According to r2SCAN meta-GGA, Tl3Cd2SnF9 [P-3m1, #164] has a me* in the ab plane of 1.5 m_e and a me*[001] of 0.87 m_e.
At the r2SCAN meta-GGA level, Bi6TeO12 [R-3, #148] shows a me* in the ab plane of 2.6 m_e and a me*[001] of 0.52 m_e.
At the r2SCAN meta-GGA level, CaV2O6 [Pmn2_1, #31] shows an electron effective mass along the a axis of 0.93 m_e, a me*[001] of 4.8 m_e and an electron m* (∥ b) of 5.3 m_e.
At the r2SCAN+rVV10 level, CsCuICl6 [P1] shows an electron effective mass at 5° from the b axis of 12 m_e and a me* (16° from [111]) of 18 m_e.
According to r2SCAN meta-GGA, BaAl4S7 [Pmn21] has an electron effective mass along the a axis of 0.25 m_e, a me*[001] of 0.92 m_e and an electron m* (∥ b) of 1.5 m_e.
At the r2SCAN+rVV10 level, BaLaCuTe2S [Cmcm, #63] shows an electron effective mass along the a axis of 0.33 m_e, an electron m* (∥ b) of 0.60 m_e and a me*[001] of 0.84 m_e.
According to r2SCAN+rVV10, Zn3I2Cl4 [P-4m2, #115] has a me* in the ab plane of 0.36 m_e and a me*[001] of 0.49 m_e.
According to r2SCAN+rVV10, AmIBr [Pnma, #62] has an electron m* (∥ b) of 0.46 m_e, an electron effective mass along the a axis of 0.48 m_e and a me*[001] of 0.53 m_e.
At the r2SCAN meta-GGA level, La3BiO3 [C2/m, #12] shows an electron effective mass in a direction tilted 2 degrees from the perpendicular to the ab plane of 0.79 m_e, an effective mass of electrons at an angle of 2° to the crystallographic a axis of 1.5 m_e and an electron m* (∥ b) of 3.0 m_e.
At the r2SCAN+rVV10 level, K2PmYS4 [P2/m] shows an electron m* (∥ b) of 0.52 m_e, an electron effective mass along the a axis of 0.56 m_e and an effective mass of electrons along the ab-plane normal of 0.76 m_e.
At the r2SCAN+rVV10 level, Cs2Ag2ZrSe2S2 [C2, #5] shows an effective mass of electrons at an angle of 4° to the crystallographic a axis of 0.49 m_e and an effective mass of electrons in the plane perpendicular to that direction of 0.72 m_e.
According to r2SCAN+rVV10, NH4Ga(NH3)F4 [C2/m, #12] has an electron effective mass at 12° from the normal to the bc plane of 0.49 m_e and an effective mass of electrons in the plane perpendicular to that direction of 0.53 m_e.
At the r2SCAN+U level, RbMnAs2O7 [P-1] shows a me* (12° from [1−10]) of 0.72 m_e and a me* (13° from [110]) of 1.4 m_e.
At the r2SCAN+rVV10 level, Sr3PbS4 [Pmmm, #47] shows an electron m* (∥ b) of 0.099 m_e, an electron effective mass along the a axis of 2.2 m_e and a me*[001] of 5.3 m_e.
According to r2SCAN meta-GGA, RbZnScF6 [Imma, #74] has an electron effective mass along the a axis of 0.58 m_e, a me*[001] of 0.59 m_e and an electron m* (∥ b) of 0.60 m_e.
At the r2SCAN+rVV10 level, Cs2Mg2SbAs [P4mm] shows a me* in the ab plane of 0.29 m_e and a me*[001] of 1.1 m_e.
At the r2SCAN+rVV10 level, C5H6ClNO5 [P-1, #2] shows an effective mass of electrons at an angle of 9° to the crystallographic a axis of 1.5 m_e and a me* (4° from [111]) of 4.2 m_e.
At the r2SCAN meta-GGA level, double perovskite NaLa2OsO6 shows an electron effective mass at 27° from the normal to the bc plane of 2.7 m_e, an electron m* (∥ b) of 5.9 m_e and a me* (7° from [10−1]) of 12 m_e.
At the r2SCAN meta-GGA level, KSH [P2_1/m, #11] shows a me* (13° from [101]) of 0.54 m_e and an effective mass of electrons in the plane perpendicular to that direction of 0.40 m_e.
At the r2SCAN+rVV10 level, Pb2CdSnCl8 [P2/m, #10] shows a me* (9° from [101]) of 0.45 m_e, a me* (11° from [10−1]) of 0.89 m_e and an electron m* (∥ b) of 2.0 m_e.
According to r2SCAN+rVV10, Sr2SbH [P4/nmm, #129] has a me* in the ab plane of 0.62 m_e and a me*[001] of 0.42 m_e.
According to r2SCAN+rVV10, Ca5SnTe6 [C2/m, #12] has a me* (6° from [101]) of 0.38 m_e, an electron m* (∥ b) of 0.39 m_e and a me* (6° from [10−1]) of 0.41 m_e.
At the r2SCAN+rVV10 level, TlPaSe3 [R-3] shows a me* in the ab plane of 21 m_e and a me*[001] of 25 m_e.
According to r2SCAN+rVV10, C8H4CuN2O4 [Pnma, #62] has a me*[001] of 42 m_e.